Computed values

Calculations on tetragonal lead hafnium oxide Pb4Hf3O10 [I4/mmm, #139] with r2SCAN yield a formation enthalpy of -2.61 eV per atom.
Calculations on tetragonal hafnium zirconium titanium oxide HfZrTi2O8 [P422, #89] with r2SCAN yield a formation enthalpy of -3.58 eV per atom.
With WC, we obtain for orthorhombic Mg2Au2Ga intermetallic [Immm, #71] (remark: doubtful: it includes the strain energy of another functional's geometry) a formation enthalpy of -0.46 eV per atom.
When Cr2Se3 (γ) is measured, the formation enthalpy is -246.7 kJ/mol (298 K). Calculations on trigonal chromium sesquiselenide (Cr2Se3) [P-31c, #163] with PBEsol yield a formation enthalpy of -0.47 eV per atom.